{"compound": "triclinic Lu₂NbO₆H", "space_group": "#2", "method": "r²SCAN", "electronic permittivity by r2SCAN": 4.33}
{"compound": "ScTiFe3Si", "space_group": "P63mc", "method": "r²SCAN", "largest atomic moment [μB]": 2.18, "magnetisation [T]": 0.59, "size of the spin polarisation at Fermi level [%]": 29}